Computed values

* MoNbO₄ (Cmmm): r2SCAN+U G 83.6 GPa, E-modulus 223 GPa, Poisson's ratio ν 0.33, ρ_calc 5.85 g/cm^3, hydrostatic bulk modulus 218 GPa, universal anisotropy factor A_U 4.0
* TiTaC2 (R-3m): r²SCAN G 223 GPa, E-modulus 536 GPa, Poisson's ratio ν 0.20, ρ_calc 9.86 g/cm^3, hydrostatic bulk modulus 298 GPa, universal anisotropy factor A_U 0.04
* Zn₂PtSr (Cmcm): r²SCAN G 21.1 GPa, E-modulus 55.7 GPa, Poisson's ratio ν 0.32, ρ_calc 7.96 g/cm^3, hydrostatic bulk modulus 49.0 GPa, universal anisotropy factor A_U 0.64
* Ni5InSi (P4/mmm): r²SCAN G 63.5 GPa, E-modulus 170 GPa, Poisson's ratio ν 0.34, ρ_calc 8.35 g/cm^3, hydrostatic bulk modulus 179 GPa, universal anisotropy factor A_U 0.60
* Ga2Hf5N3 (R-3m): r²SCAN G 122 GPa, E-modulus 300 GPa, Poisson's ratio ν 0.23, ρ_calc 12.2 g/cm^3, hydrostatic bulk modulus 186 GPa, universal anisotropy factor A_U 0.09
* ZrPdIn5 (P4/mmm): r²SCAN G 25.7 GPa, E-modulus 70.0 GPa, Poisson's ratio ν 0.36, ρ_calc 8.25 g/cm^3, hydrostatic bulk modulus 83.1 GPa, universal anisotropy factor A_U 0.16
* BaIn3Bi4 (C2/m): r2SCAN+rVV10 G 8.1 GPa, E-modulus 22.9 GPa, Poisson's ratio ν 0.40, ρ_calc 8.39 g/cm^3, hydrostatic bulk modulus 39.2 GPa, universal anisotropy factor A_U 1.1
* FeMnSrAs₂ (I4̄m2): r²SCAN G 27.3 GPa, E-modulus 70.5 GPa, Poisson's ratio ν 0.29, ρ_calc 5.56 g/cm^3, hydrostatic bulk modulus 56.2 GPa, universal anisotropy factor A_U 0.54